Formula & Space group & System & Method & one-dimensional root-mean-square displacement of lithium at 298 K from r2SCAN [Å] \\
\hline
hexagonal LiTaO$_2$ & P6$_3$/mmc & element: Li & r2SCAN, harmonic & 0.112 \\